gaseous SeH(SiMe3), name: hydrido(trimethylsilyl)selenium | binary-encounter-Bethe (BEB) theory on G0W0 levels//ωB97X-D3(BJ) (remark: this method missed its lab check) | peak electron-impact TICS: 18.1 Å²
gaseous HfCl3(OEt), name: trichloro(ethoxo)hafnium | binary-encounter-Bethe (BEB) theory on G0W0 levels//ωB97X-D3(BJ) (remark: not checked against measurements) | peak electron-impact TICS: 21.3 Å² | electron energy at the ionization cross section maximum: 73 eV
gaseous InH2(NEt2), name: (diethylamido)dihydridoindium | binary-encounter-Bethe (BEB) theory on G0W0 levels//ωB97X-D3(BJ) (remark: this method missed its lab check) | peak electron-impact TICS: 19.8 Å²
gaseous SiFCl2I, name: dichlorofluoroiodosilane | binary-encounter-Bethe (BEB) theory on Hartree-Fock orbitals with an ωB97M-V threshold (remark: this method missed its lab check) | peak electron-impact TICS: 13.8 Å²
gaseous GaO(OH), name: hydroxooxogallium | binary-encounter-Bethe (BEB) theory on G0W0 levels//ωB97X-D3(BJ) (remark: this method missed its lab check) | peak electron-impact TICS: 6.84 Å²
gaseous Mg(EtCp)2, name: bis(ethylcyclopentadienyl)magnesium | binary-encounter-Bethe (BEB) theory on G0W0 levels//ωB97X-D3(BJ) (remark: this method missed its lab check) | peak electron-impact TICS: 38.8 Å²
gaseous thd, name: the neutral radical of the 2,2,6,6-tetramethyl-3,5-heptanedionato ligand | binary-encounter-Bethe (BEB) theory on G0W0 levels//ωB97X-D3(BJ) (remark: this method missed its lab check) | peak electron-impact TICS: 31.8 Å²
gaseous Nb(NtBu)(OH)3, name: (tert-butylimido)trihydroxoniobium | binary-encounter-Bethe (BEB) theory on G0W0 levels//ωB97X-D3(BJ) (remark: not checked against measurements) | peak electron-impact TICS: 24.8 Å² | electron energy at the ionization cross section maximum: 80 eV
gaseous BaH, name: barium monohydride | binary-encounter-Bethe (BEB) theory on G0W0 levels//ωB97X-D3(BJ) (remark: this method missed its lab check; too low, as an outer core shell is left out) | peak electron-impact TICS: 9.18 Å²
gaseous HfCpMe2, name: (cyclopentadienyl)dimethylhafnium | binary-encounter-Bethe (BEB) theory on G0W0 levels//ωB97X-D3(BJ) (remark: not checked against measurements) | peak electron-impact TICS: 24.7 Å² | electron energy at the ionization cross section maximum: 67 eV
gaseous AlH(OSiMe3), name: hydrido(trimethylsiloxo)aluminium | binary-encounter-Bethe (BEB) theory on G0W0 levels//ωB97X-D3(BJ) (remark: this method missed its lab check) | peak electron-impact TICS: 18.2 Å²
gaseous GeMeEt, name: ethyl(methyl)germanium | binary-encounter-Bethe (BEB) theory on G0W0 levels//ωB97X-D3(BJ) (remark: this method missed its lab check) | peak electron-impact TICS: 13.7 Å²